crystal, symmetry, functional, remark, ΔHf [eV/atom], measured
Hf3PtSe8, No. 164, TM, doubtful: it includes the strain energy of another functional's geometry, -1.12, -
GaAlBi2, No. 39, DFT (LDA), doubtful: it includes the strain energy of another functional's geometry, 0.05, -
RuNiAl2, No. 123, hybrid DFT (HSE06), -, -0.85, -
PdAuCu3In, No. 156, WC, doubtful: it includes the strain energy of another functional's geometry, -0.12, -
BiAsTe3, No. 160, r²SCAN+D4, -, -0.11, -
CrCo2PdN, No. 123, PET-OMat-S (machine-learned potential), -, -0.11, -
V2Pd3, No. 139, BLYP, doubtful: it includes the strain energy of another functional's geometry, -0.18, -
BaRu2SbP, No. 107, hybrid DFT (HSE06), -, -0.84, -
Na2NiCuAs2, No. 187, DFT (PBEsol), -, -0.18, -
TiO, No. 216, DFT (PBEsol), -, -2.25, "TiO (cubic, Fm-3m): formation enthalpy = -519.7 kJ/mol (298 K)"
CoMoIrRh, No. 47, OFR2, -, -0.14, -
BaNbAs2O8, No. 164, MS-B86bl, doubtful: it includes the strain energy of another functional's geometry, -1.80, -
Ge5Si10C, No. 156, hybrid DFT (HSE06), doubtful: it includes the strain energy of another functional's geometry, 0.18, -
Ba3CaTa4Ir4, No. 107, DFT (r2SCAN), -, -0.41, -
CsErS2, No. 194, PET-OMat-S (machine-learned potential), not the ground state, -1.84, -
AlSb, No. 63, WC, -, -0.01, "AlSb (zincblende, F-43m): formation enthalpy = -50.4 kJ/mol, or -0.261 eV/atom (298.15 K)"
CrNiGe, No. 194, DFT (LDA), not the ground state; doubtful: it includes the strain energy of another functional's geometry, -0.14, -
NaRhS2, No. 160, DFT (PBEsol), -, -0.81, -
Al2Ga2Sb3As, No. 156, vdW-DF-cx, doubtful: it includes the strain energy of another functional's geometry, -0.18, -
TaMoNiAl, F-43m, SOGGA, -, -0.13, -
Zr3B2, No. 127, hybrid DFT (HSE06), -, -0.47, -
Ba5BiPO2, No. 8, DFT (r2SCAN), -, -1.88, -
Cu6Ge, No. 166, SG4, -, -0.02, -
TiTaMo4, No. 216, SOGGA, -, 0.02, -